DFT results

the tetragonal PtAl4Ge(1 0 1) surface (P4/mmm) (3.4 Å film) was studied in DFT-PBEsol, where its work function φ equals 4.08 eV.
A (110)-cut slab of AgIn5 (about 9 Å thick) was studied in DFT (r2SCAN), where its work function φ equals 4.03 eV.
Within DFT-PBEsol, the tetragonal Hf2TaNi(1 1 0) surface (P4/mmm) (6.6 Å film) is found to have a work function φ of 4.17 eV.
A (100)-cut slab of SrPd2Sb2 (about 14 Å thick, with Pt for the outermost Pd) was studied in DFT (r2SCAN), where its work function φ equals 4.07 eV.
Within vdW-DF-cx, the (100) surface of Ti4Fe (I4/m) (3.5 Å film) is found to have a work function φ of 3.59 eV.
Within DFT-PBEsol, a (100) film of CaIrSn (about 11 Å thick (on the ordered crystal's own axes)) is found to have a work function φ of 3.46 eV.
The (10-11) surface of Ta5Nb2Co6 (R-3m) (12.6 Å film) was studied in HSE03, where its work function φ equals 4.17 eV.
Within DFT (LDA), the tetragonal ScAsS(1 0 0) surface (P4/nmm) (9.1 Å film) is found to have a work function φ of 5.17 eV.
Within hybrid DFT (HSE06), the zircon-type LuCrO4(1 1 0) surface (7.4 Å film) (remark: doubtful: the run may have ended in a false, metastable or unconverged electronic or spin state) is found to have a work function φ of 5.84 eV.
Within HSE06+D3(BJ), a two-dimensional (2D) nanosheet of rhombohedral TiF (R-3m) (1 layer) (remark: doubtful) is found to have a work function φ of 3.79 eV.
Within DFT-PBEsol, the tetragonal VW2Si6(1 1 0) surface (I4/mmm) (4.5 Å film) is found to have a work function φ of 4.44 eV.
Within DFT-PBEsol, a (101) film of Ag2In (about 8 Å thick ({610} on the underlying cubic axes), with Sn for the outermost In) is found to have a work function φ of 4.41 eV.